Computed values

| compound | space group | system | functional | remark | surface energy [J/m²] |
|---|---|---|---|---|---|
| (20-1)-oriented osmium digermanide surface | C2/m | - | r2SCAN | - | 1.21 |
| Na16Al8Ta5Nb3O40 | P1 | (100) surface | r2SCAN | - | 1.46 |
| (110)-oriented Zn3WN4 surface | P-43m | - | r2SCAN | - | 1.74 |
| (20-21)-oriented Zr5Al3C surface | P6_3/mcm | - | r2SCAN | - | 1.96 |
| KV4O10F | Cm | (010) surface, another cut | r2SCAN | - | 0.20 |
| (11-21)-oriented dilithium telluride surface | P6_3/mmc | - | r2SCAN+rVV10 | - | 0.33 |
| MgZn2O3 | P63mc | (20-21) surface | r2SCAN | may be polar | 1.41 |
| (121)-oriented Li5SiSb4 surface | P4/m | - | r2SCAN | - | 0.36 |